indium (space group R-3m, no. 166)
functional: r2SCAN
formation energy: 0.0 eV/atom

Hf<sub>3</sub>WN<sub>6</sub> (space group R3, no. 146)
functional: r2SCAN
formation energy: -1.4 eV/atom

YRu(BO<sub>3</sub>)<sub>2</sub> (space group R-3, no. 148)
functional: r2SCAN
formation energy: -2.5 eV/atom

TaV2In (space group P4/mmm)
functional: r2SCAN
formation energy: 0.0 eV/atom

NbFeCo (space group Imma, no. 74)
functional: r2SCAN
formation energy: -0.1 eV/atom

KFe<sub>5</sub>O<sub>8</sub> (space group P4<sub>3</sub>32, no. 212)
functional: r2SCAN+U
formation energy: -1.6 eV/atom

ZnWSiN<sub>4</sub> (space group P2<sub>1</sub>, no. 4)
functional: r2SCAN
formation energy: -0.5 eV/atom

CaRu<sub>2</sub>O<sub>5</sub> (space group P2<sub>1</sub>/c, no. 14)
functional: r2SCAN
formation energy: -1.7 eV/atom

ScZnPS (space group P3m1)
functional: r2SCAN
formation energy: -1.3 eV/atom

RuNb<sub>2</sub>O<sub>7</sub> (space group P2<sub>1</sub>/c, no. 14)
functional: r2SCAN+rVV10
formation energy: -2.4 eV/atom

SnPO<sub>3</sub>Cl<sub>3</sub> (space group P-1, no. 2)
functional: r2SCAN
formation energy: -1.7 eV/atom

HfRhAg3O5 (space group Pc)
functional: r2SCAN+rVV10
formation energy: -1.5 eV/atom

Sn<sub>8</sub>W<sub>8</sub>Se<sub>41</sub> (space group P1, no. 1), NSP calculation
functional: r2SCAN+rVV10
formation energy: -0.4 eV/atom

K<sub>3</sub>CuSb<sub>2</sub> (space group P2<sub>1</sub>, no. 4)
functional: r2SCAN
formation energy: -0.4 eV/atom

Ba<sub>2</sub>NiSeO<sub>6</sub> (space group P6<sub>3</sub>mc, no. 186)
functional: HSE06
formation energy: -1.8 eV/atom

Nb2VS9 (space group P21/m)
functional: r2SCAN+rVV10
formation energy: -0.9 eV/atom

Lu(BH4)3 (space group Fm-3c)
functional: r2SCAN
formation energy: -0.3 eV/atom

Cd<sub>2</sub>Mn<sub>3</sub>O<sub>8</sub> (space group C2/m, no. 12)
functional: r2SCAN+U
formation energy: -1.8 eV/atom

HfVO<sub>3</sub> (space group P6<sub>3</sub>/mmc, no. 194)
functional: r2SCAN+U
formation energy: -2.8 eV/atom

In<sub>4</sub>SnTe<sub>3</sub> (space group I4/mcm, no. 140)
functional: r2SCAN+rVV10
formation energy: -0.2 eV/atom

Y<sub>4</sub>FeAs<sub>4</sub>O (space group I4mm, no. 107)
functional: r2SCAN+rVV10
formation energy: -1.8 eV/atom

BaAg2SiS4 (space group I-42m)
functional: r2SCAN+rVV10
formation energy: -1.1 eV/atom

FeNi<sub>4</sub>Ga<sub>6</sub> (space group Immm, no. 71)
functional: r2SCAN
formation energy: -0.3 eV/atom

Zr<sub>3</sub>MnCuAs<sub>4</sub> (space group P6<sub>3</sub>mc, no. 186)
functional: r2SCAN
formation energy: -0.9 eV/atom